Calculated properties

Q: What does PBEsol give for Mg2NbPb intermetallic in C2/m, monoclinic?
A: The density of states within about 0.4 eV of the Fermi energy is 0.705 states/eV per atom and the frequency of the highest optical mode at Γ in the computed cell is 293.1 cm^-1.

Q: What does HSE06 give for TaPt5 intermetallic in P2/m, monoclinic?
A: The density of states within about 0.4 eV of the Fermi energy is 0.543 states/eV per atom.

Q: What does r2SCAN-L give for Ag4Cu4BiSb3 in P-43m?
A: The density of states within about 0.4 eV of the Fermi energy is 0.385 states/eV per atom and the E_mix (ref. AgCuSb and AgCuBi, both F-43m) is -0.315 meV per atom.

Q: What does PBEsol give for VTaO4 (vanadium tantalum oxide) in F222, orthorhombic (remark: not the ground state)?
A: The density of states within about 0.4 eV of the Fermi energy is 0.591 states/eV per atom, the frequency of the highest optical mode at Γ in the computed cell is 862.2 cm^-1 and the largest local spin magnetic moment μ_spin is 1.312 Bohr magnetons.

Q: What does optB88-vdW give for VAu5 intermetallic in P2/m, monoclinic?
A: The density of states within about 0.4 eV of the Fermi energy is 0.645 states/eV per atom and the largest local spin magnetic moment μ_spin is 2.644 Bohr magnetons.

Q: What does PBEsol give for Ni3PtAs8 in R-3?
A: The density of states within about 0.4 eV of the Fermi energy is 0.255 states/eV per atom, the frequency of the highest optical mode at Γ in the computed cell is 284.1 cm^-1 and the E_mix (ref. PtAs2 and NiAs2, both Pa-3) is 12.98 meV per atom.

Task: estimate the LDA result for γ-titanium monoaluminide in P4/mmm, tetragonal.
Answer: density of states within about 0.4 eV of the Fermi energy 0.921 states/eV per atom

Task: estimate the SOGGA result for ZnPd3Cu4 in Im-3m.
Answer: density of states within about 0.4 eV of the Fermi energy 0.355 states/eV per atom and frequency of the highest optical mode at Γ in the computed cell 262.1 cm^-1

Task: estimate the r2SCAN+rVV10 result for A15 GeMo3 in Pm-3n, cubic.
Answer: density of states within about 0.4 eV of the Fermi energy 0.483 states/eV per atom

Q: What does MS2 give for Co6GeSi2Zn3 in Cmmm, orthorhombic?
A: The density of states within about 0.4 eV of the Fermi energy is 0.553 states/eV per atom.

Task: estimate the r2SCAN result for ZrVCr4 intermetallic in F-43m, cubic.
Answer: density of states within about 0.4 eV of the Fermi energy 0.764 states/eV per atom, frequency of the highest optical mode at Γ in the computed cell 401.6 cm^-1 and E_mix (ref. ZrCr2 and VCr2, both Fd-3m) 23.4 meV per atom

Q: What does HSE06 give for NiPtPd8Bi2 intermetallic in C2/m, monoclinic (at 6 GPa)?
A: The density of states within about 0.4 eV of the Fermi energy is 0.488 states/eV per atom.

Task: estimate the vdW-DF-C09 result for V3Se2 in I4/mmm.
Answer: density of states within about 0.4 eV of the Fermi energy 0.776 states/eV per atom

Q: What does r2SCAN give for Cl5FKPdRb2 in Cm, monoclinic?
A: The density of states within about 0.4 eV of the Fermi energy is 0.289 states/eV per atom, the frequency of the highest optical mode at Γ in the computed cell is 454.2 cm^-1 and the E_mix (ref. Rb2KPdF6 and Rb2KPdCl6, both I4/m) is -5.308 meV per atom.

Task: estimate the LDA result for ScMnFeCo3 intermetallic in R3m, rhombohedral.
Answer: density of states within about 0.4 eV of the Fermi energy 1.150 states/eV per atom, spin polarization P close to the Fermi level -33.87 % and largest local spin magnetic moment μ_spin 3.399 Bohr magnetons

Q: What does LDA give for WAlO4 (tungsten aluminum oxide) in P21/c, monoclinic?
A: The density of states within about 0.4 eV of the Fermi energy is 0.472 states/eV per atom.

Task: estimate the PBEsol+SOC result for HfMnCu3Zn intermetallic in R3m, rhombohedral (remark: not the ground state).
Answer: density of states within about 0.4 eV of the Fermi energy 0.785 states/eV per atom, largest local spin magnetic moment μ_spin 2.737 Bohr magnetons and maximum on-site orbital magnetic moment (absolute value) 0.021 Bohr magnetons

Q: What does PBEsol give for HfZr2Ta3Mn6 intermetallic in Cmmm, orthorhombic (remark: doubtful: it relaxed to a cell whose proportions differ from the given one's by over 8%)?
A: The density of states within about 0.4 eV of the Fermi energy is 0.861 states/eV per atom, the spin polarization P close to the Fermi level is -16.37 %, the Hill shear modulus is 84.49 GPa, the VRH Young's modulus is 223.1 GPa, the frequency of the highest optical mode at Γ in the computed cell is 271.1 cm^-1 and the largest local spin magnetic moment μ_spin is 0.273 Bohr magnetons.

Q: What does r2SCAN give for HfTi5Mo2Ga4 intermetallic in C2/m, monoclinic (+0.8% biaxial strain in the (001) plane)?
A: The density of states within about 0.4 eV of the Fermi energy is 0.533 states/eV per atom, the elastic strain energy is 1.722 meV per atom and the mean biaxial stress (tension positive) is 2.154 GPa.

Task: estimate the r2SCAN result for PbGe5 in P-4m2.
Answer: density of states within about 0.4 eV of the Fermi energy 0.101 states/eV per atom

Q: What does r2SCAN give for Nb2MoRu9 intermetallic in P-3m1, trigonal?
A: The density of states within about 0.4 eV of the Fermi energy is 1.012 states/eV per atom, the frequency of the highest optical mode at Γ in the computed cell is 222.2 cm^-1 and the E_mix (ref. NbRu3 and MoRu3, both Pm-3m) is -1.920 meV per atom.

Q: What does PBEsol give for Zr6C5 (zirconium carbide) in C2/m, monoclinic (on the lattice of Ti6C5)?
A: The density of states within about 0.4 eV of the Fermi energy is 0.252 states/eV per atom.

Task: estimate the optB88-vdW result for As2La6PSb3 in C2/m, monoclinic.
Answer: density of states within about 0.4 eV of the Fermi energy 0.199 states/eV per atom

Task: estimate the mTASK result for SSe7Ti3W in Pm, monoclinic.
Answer: density of states within about 0.4 eV of the Fermi energy 0.247 states/eV per atom

Q: What does rSCAN give for Ti3AlC (titanium aluminum carbide) in Pm-3m, cubic?
A: The density of states within about 0.4 eV of the Fermi energy is 0.639 states/eV per atom.

Q: What does r2SCAN give for Mg2CoZnCu2 intermetallic in C2/m, monoclinic?
A: The density of states within about 0.4 eV of the Fermi energy is 0.574 states/eV per atom, the frequency of the highest optical mode at Γ in the computed cell is 318.9 cm^-1 and the E_mix (ref. Mg2CoZn3 and Mg2CoCu3, both R-3m) is -29.91 meV per atom.

Q: What does HSE06 give for NbCu intermetallic in P2/m, monoclinic?
A: The density of states within about 0.4 eV of the Fermi energy is 0.654 states/eV per atom.

Q: What does HSE06 give for CuNi2Si in I4/mcm (on the lattice of PtNi2Si)?
A: The density of states within about 0.4 eV of the Fermi energy is 0.313 states/eV per atom.

Task: estimate the LDA result for HfZrAu2Al2 in Amm2.
Answer: density of states within about 0.4 eV of the Fermi energy 0.376 states/eV per atom

Task: estimate the r2SCAN+SOC result for Pd5PtCu2 intermetallic in I4/mmm, tetragonal.
Answer: density of states within about 0.4 eV of the Fermi energy 0.904 states/eV per atom and E_mix (ref. Pd3Cu and Pt3Cu, both Pm-3m) -8.495 meV per atom

Q: What does rVV10 give for HfTa2Pt2S10 (hafnium tantalum platinum sulfide) in C2/m, monoclinic (+1.5% biaxial strain in the (100) plane)?
A: The density of states within about 0.4 eV of the Fermi energy is 0.347 states/eV per atom, the elastic strain energy is 3.600 meV per atom and the mean biaxial stress (tension positive) is 1.781 GPa.

Q: What does HSE06 give for Lu3AlO in Pm-3m?
A: The density of states within about 0.4 eV of the Fermi energy is 0.589 states/eV per atom and the frequency of the highest optical mode at Γ in the computed cell is 412.7 cm^-1.